DFT results

gas-phase dissociative ionization e⁻ + Mg(OEt)2 → Mg(OEt) + OEt⁺ (rearranged) + 2 e⁻
functional: PBE0-D3(BJ)//ωB97X-D3(BJ)
remark: not checked against measurements
thermochemical threshold Eth(0 K): 10.12 eV

bare TiN(100), reaction Hf(MeCp)2Me(OMe) → Hf(MeCp)2(OMe)* + Me* (Hf(MeCp)2Me(OMe) = methoxo(methyl)bis(methylcyclopentadienyl)hafnium), 1.16 nm² cell, gas at 10 Pa
functional: transition-state theory on rev-vdW-DF2//r2SCAN+rVV10
remark: this method missed its lab check on sticking probabilities; a higher saddle may lie on the way; crowded by its periodic images; the product can fall back, so it assumes a further step that takes 1 s
log10 of the net turnover frequency in s⁻¹ at 150 °C, neglecting competing reactions: -2.9
log10 of the net turnover frequency in s⁻¹ at 250 °C, neglecting competing reactions: -5.6
log10 of the net turnover frequency in s⁻¹ at 350 °C, neglecting competing reactions: -7.4
log10 of the net turnover frequency in s⁻¹ at 450 °C, neglecting competing reactions: -8.7

third transition state in the aqueous cleavage of the Sn-O bond of Sn(OH)3-OSi(OH)3 (a cluster model of a silicate of Sn) by HCl, 3 further explicit waters, etchant at 1 mol/L, its parts already together, a path on which the metal first binds the new group; at this point: Sn-O breaks
functional: B3LYP-D4/C-PCM
d(Sn–O) for the bond to the leaving group: 3.160 Å
unsigned wavenumber of the imaginary mode: 54 1/cm

O at an interstitial site in amorphous In-Zn oxide (In:Zn = 1:1 at. ratio), site with a peroxide configuration at q = 0, O–Zn and O–In bonds of 1.96 and 2.13 Å on one O and 1.92 and 2.35 Å on the other, respectively
functional: HSE06 (relaxed in HSE06)
remark: a learned potential made the glass; not checked against measurements, and a related check on crystals missed; one site in one model; a lower form of another sort isn't counted
(0/-) thermodynamic transition level below the conduction band edge: 0.43 eV
(-/2-) thermodynamic transition level below the conduction band edge: 1.07 eV
(0/-) thermodynamic transition level above the valence band edge: 1.53 eV
(-/2-) thermodynamic transition level above the valence band edge: 0.88 eV

gaseous C2N2, name: cyanogen
functional: ωB97M-V//ωB97X-D3(BJ)
ionisation energy (vertical): 13.33 eV
AIE: 13.11 eV
adiabatic electron affinity EA_ad: 0.37 eV

Si-terminated NiSi2(111) with one Si atom in the surface plane replaced by B
functional: RPBE on rescaled rev-vdW-DF2 geometries
remark: the same calculation in rev-vdW-DF2 missed its lab check on pure metals
substitution energy of B for Si (B referenced to gas-phase BH3 minus 3/2 H2, Si to solid Si): 0.41 eV
solute segregation energy (zero at the corresponding site 4.6 Å deep, negative where this site is more stable): -0.31 eV

amorphous In-Ga-Zn-O (In:Ga:Zn = 3:1:1), O atom (bonded to 2 In and 1 Ga at 1.89 to 2.12 Å), defect-free quenched configuration #3
functional: r2SCAN
remark: such values missed their lab check; a learned potential made the glass
¹⁷O NMR quadrupolar coupling parameter C_Q: 3.46 MHz
electric-field-gradient (EFG) asymmetry η: 0.62

pristine Si(100) in the p(2×2) asymmetric-dimer structure, one impact of a neutral 5 eV H atom, incident along the normal, on a line that passes 1.79 Å from Si at the top and 0.84 Å from Si 1.4 Å below the top, slab at 0 K, at the moment of the greatest force on the projectile
functional: RPBE on r2SCAN geometries
remark: not checked against measurements; one trajectory, not a mean
potential energy V (zero for the slab at rest with the projectile far away): 4.65 eV

gas-phase atomization of BiO to Bi + O
functional: ωB97M-V//ωB97X-D3(BJ)
remark: not checked against measurements
ΔE_diss(0 K): 3.52 eV

cyclo[CH(O)CHCHCHCH](ads) + O(ads) → cyclo[CCH(O)CHCHCH](ads) + OH(ads) on Ru(10-15)
functional: RPBE//rev-vdW-DF2
remark: not checked against measurements
ΔE_rxn (species adsorbed separately): 0.74 eV

InGaZnO4 in the amorphous state, Ga atom (bonded to 4 O at 1.82 to 1.91 Å), defect-free quenched configuration #2
functional: LAK on r2SCAN geometries
remark: such values missed their lab check; a learned potential made the glass; the sign means little, as η is near 1
nuclear quadrupole coupling constant C_Q of ⁷¹Ga: 8.6 MHz

CH2C(O)CHCHCHC(a) → CH2C(O)CCHCHC(a) + H(a) on the Rh(211) facet
functional: harmonic transition-state theory on optB88-vdW//rev-vdW-DF2
remark: the same calculation in rev-vdW-DF2 missed its lab check on barriers
log10 of the forward rate constant in s⁻¹ at 200 °C: 4.4
log10 of the forward rate constant in s⁻¹ at 300 °C: 6.0
log10 of the forward rate constant in s⁻¹ at 400 °C: 7.1
lg(k_rev/s⁻¹) at 300 °C, site-normalised, unit coverages: 2.9